| Formula | Symmetry | Case | Functional | Shortest H-Zr interatomic distance [Å] | d(H–V_C) with the vacancy at the nearest ideal C site [Å] | d(H–nearest vacant Zr site) [Å] |
|---|---|---|---|---|---|---|
| cubic ZrC | Fm-3m, no. 225 | V_Zr–H complex, H with 5 Zr in its coordination shell, host C pushed out of the lattice sites | DFT (r2SCAN) | 2.18 | 0.28 | 2.6 |